{"compound": "amorphous indium gallium zinc oxide with an atomic ratio of In:Ga:Zn = 3:1:1", "system": "Zn atom (bonded to 4 O; 2.77 Å from the defect) at an O vacancy holding one H (charge -1; as H on metal; the missing O was bonded to 2 In and 2 Zn; nearest metals Ga at 1.6 Å, In at 1.6 Å, Zn at 2.1 Å, Ga at 3.2 Å and Zn at 3.4 Å)", "method": "DFT-r2SCAN", "remark": "not checked against measurements; a learned potential made the glass; it may ionize in a larger cell; metals trap two of the electrons, and in HSE06 such forms are almost never as stable as charge +1; without the cell's charged background, about 0.2 eV higher per unit of positive charge; with the core hole its sign may differ", "initial-state Zn 1s binding-energy shift (relative to its element's mean in the defect-free film) [eV]": -0.30, "initial-state Zn 1s binding-energy shift (relative to the same atom without the defect) [eV]": -0.22}
{"compound": "amorphous InGaZnO4 (cooled at 3 K/ps)", "system": "Zn atom (bonded to 4 O; 2.71 Å from the defect) at interstitial H (charge +1; as a hydroxyl; nearest metals Ga at 2.4 Å, In at 2.6 Å, Zn at 2.7 Å, Zn at 2.7 Å and Ga at 2.9 Å)", "method": "DFT-r2SCAN", "remark": "not checked against measurements; a learned potential made the glass; without the cell's charged background, about 0.2 eV higher per unit of positive charge; with the core hole its sign may differ", "initial-state Zn 1s binding-energy shift (relative to its element's mean in the defect-free film) [eV]": -0.24, "initial-state Zn 1s binding-energy shift (relative to the same atom without the defect) [eV]": -0.19}
{"compound": "amorphous indium gallium zinc oxide with an atomic ratio of In:Ga:Zn = 2:1:2", "system": "Zn atom (bonded to 4 O; 3.98 Å from the defect) at an O vacancy holding two H (charge +2; as one H on metal and a hydroxyl; the missing O was bonded to 3 In and 1 Ga; nearest metals Ga at 1.8 Å, In at 2.3 Å, In at 2.5 Å, In at 2.5 Å and Ga at 3.6 Å)", "method": "DFT-r2SCAN", "remark": "not checked against measurements; a learned potential made the glass; without the cell's charged background, about 0.2 eV higher per unit of positive charge; with the core hole its sign may differ", "initial-state Zn 1s binding-energy shift (relative to its element's mean in the defect-free film) [eV]": 0.24, "initial-state Zn 1s binding-energy shift (relative to the same atom without the defect) [eV]": 0.14}
{"compound": "amorphous Ga-Zn oxide (Ga:Zn = 5:1)", "system": "Zn atom (bonded to 4 O; to 5 O without the defect; 2.77 Å from the defect) at interstitial H (charge -1; as a hydroxyl; nearest metals Ga at 2.3 Å, Zn at 2.8 Å, Ga at 3.0 Å, Ga at 3.1 Å and Ga at 3.1 Å)", "method": "DFT-r2SCAN", "remark": "not checked against measurements; a learned potential made the glass; metals trap two of the electrons, and in HSE06 such forms are almost never as stable as charge +1; without the cell's charged background, about 0.2 eV higher per unit of positive charge; with the core hole its sign may differ", "initial-state Zn 1s binding-energy shift (relative to its element's mean in the defect-free film) [eV]": 0.17, "initial-state Zn 1s binding-energy shift (relative to the same atom without the defect) [eV]": 0.21}
{"compound": "amorphous indium gallium zinc oxide with an atomic ratio of In:Ga:Zn = 5:1:6", "system": "Zn atom (bonded to 4 O; 2.88 Å from the defect) at an O vacancy holding two H (charge +2; as one H on metal and a hydroxyl; the missing O was bonded to 2 In and 1 Ga; nearest metals Ga at 1.7 Å, In at 2.1 Å, Zn at 3.2 Å, In at 3.3 Å and Zn at 3.4 Å)", "method": "DFT-r2SCAN", "remark": "not checked against measurements; a learned potential made the glass; without the cell's charged background, about 0.2 eV higher per unit of positive charge; with the core hole its sign may differ", "initial-state Zn 1s binding-energy shift (relative to its element's mean in the defect-free film) [eV]": -0.09, "initial-state Zn 1s binding-energy shift (relative to the same atom without the defect) [eV]": 0.06}
{"compound": "amorphous In-Zn oxide (In:Zn = 1:5)", "system": "Zn atom (bonded to 4 O; 3.13 Å from the defect) at an O vacancy holding one H (charge +1; as H on metal; the missing O was bonded to 4 Zn; nearest metals Zn at 1.9 Å, Zn at 2.0 Å, Zn at 2.0 Å, Zn at 2.8 Å and Zn at 3.1 Å)", "method": "DFT-r2SCAN", "remark": "not checked against measurements; a learned potential made the glass; without the cell's charged background, about 0.2 eV higher per unit of positive charge; with the core hole its sign may differ", "initial-state Zn 1s binding-energy shift (relative to its element's mean in the defect-free film) [eV]": -0.17, "initial-state Zn 1s binding-energy shift (relative to the same atom without the defect) [eV]": 0.02}
{"compound": "amorphous indium gallium zinc oxide with an atomic ratio of In:Ga:Zn = 1:3:6", "system": "Zn atom (bonded to 4 O; 3.31 Å from the defect) at interstitial H (charge -1; as H on metal; nearest metals Zn at 1.7 Å, Zn at 1.7 Å, Zn at 2.9 Å, Ga at 3.0 Å and Zn at 3.3 Å)", "method": "DFT-r2SCAN", "remark": "not checked against measurements; a learned potential made the glass; usually not the lowest form at this charge; includes a lasting rearrangement of the glass; without the cell's charged background, about 0.2 eV higher per unit of positive charge; with the core hole its sign may differ", "initial-state Zn 1s binding-energy shift (relative to its element's mean in the defect-free film) [eV]": 0.00, "initial-state Zn 1s binding-energy shift (relative to the same atom without the defect) [eV]": 0.02}
{"compound": "amorphous In-Zn oxide (In:Zn = 1:3)", "system": "Zn atom (bonded to 4 O; 2.41 Å from the defect) at an O vacancy holding one H (charge -1; as H on metal; the missing O was bonded to 4 Zn; nearest metals Zn at 1.3 Å, Zn at 1.7 Å, Zn at 1.7 Å, Zn at 2.8 Å and In at 3.3 Å)", "method": "DFT-r2SCAN", "remark": "not checked against measurements; a learned potential made the glass; it may ionize in a larger cell; metals trap two of the electrons, and in HSE06 such forms are almost never as stable as charge +1; includes a lasting rearrangement of the glass; without the cell's charged background, about 0.2 eV higher per unit of positive charge; with the core hole its sign may differ", "initial-state Zn 1s binding-energy shift (relative to its element's mean in the defect-free film) [eV]": 0.02, "initial-state Zn 1s binding-energy shift (relative to the same atom without the defect) [eV]": 0.13}
{"compound": "amorphous Ga-Zn oxide (Ga:Zn = 1:5)", "system": "Zn atom (bonded to 4 O; 3.98 Å from the defect) at an O vacancy (charge +2; the missing O was bonded to 4 Zn; nearest metals Zn at 2.3 Å, Zn at 2.7 Å, Zn at 2.8 Å, Zn at 3.4 Å and Zn at 3.7 Å)", "method": "DFT-r2SCAN", "remark": "not checked against measurements; a learned potential made the glass; without the cell's charged background, about 0.2 eV higher per unit of positive charge; with the core hole its sign may differ", "initial-state Zn 1s binding-energy shift (relative to its element's mean in the defect-free film) [eV]": 0.18, "initial-state Zn 1s binding-energy shift (relative to the same atom without the defect) [eV]": -0.06}
{"compound": "amorphous oxide of Ga and Zn in the atomic ratio 1:2", "system": "Zn atom (bonded to 4 O; 3.08 Å from the defect) at interstitial H (charge +1; as a hydroxyl; nearest metals Ga at 2.4 Å, Zn at 2.5 Å, Zn at 2.6 Å, Ga at 2.8 Å and Zn at 3.1 Å)", "method": "DFT-r2SCAN", "remark": "not checked against measurements; a learned potential made the glass; without the cell's charged background, about 0.2 eV higher per unit of positive charge; with the core hole its sign may differ", "initial-state Zn 1s binding-energy shift (relative to its element's mean in the defect-free film) [eV]": 0.36, "initial-state Zn 1s binding-energy shift (relative to the same atom without the defect) [eV]": 0.08}
{"compound": "amorphous indium gallium zinc oxide with an atomic ratio of In:Ga:Zn = 2:2:1", "system": "Zn atom (bonded to 4 O; 2.93 Å from the defect) at interstitial H (charge +1; as a hydroxyl; nearest metals Zn at 2.4 Å, In at 2.4 Å, Zn at 2.6 Å, Ga at 2.7 Å and Zn at 2.9 Å)", "method": "DFT-r2SCAN", "remark": "not checked against measurements; a learned potential made the glass; without the cell's charged background, about 0.2 eV higher per unit of positive charge; with the core hole its sign may differ", "initial-state Zn 1s binding-energy shift (relative to its element's mean in the defect-free film) [eV]": 0.02, "initial-state Zn 1s binding-energy shift (relative to the same atom without the defect) [eV]": 0.06}
{"compound": "amorphous indium gallium zinc oxide with an atomic ratio of In:Ga:Zn = 1:1:4", "system": "Zn atom (bonded to 4 O; 3.50 Å from the defect) at an O vacancy holding two H (charge +2; as one H on metal and a hydroxyl; the missing O was bonded to 1 In and 3 Zn; nearest metals Zn at 1.9 Å, Zn at 2.0 Å, Zn at 2.4 Å, In at 2.6 Å and Ga at 3.1 Å)", "method": "DFT-r2SCAN", "remark": "not checked against measurements; a learned potential made the glass; without the cell's charged background, about 0.2 eV higher per unit of positive charge; with the core hole its sign may differ", "initial-state Zn 1s binding-energy shift (relative to its element's mean in the defect-free film) [eV]": 0.25, "initial-state Zn 1s binding-energy shift (relative to the same atom without the defect) [eV]": 0.09}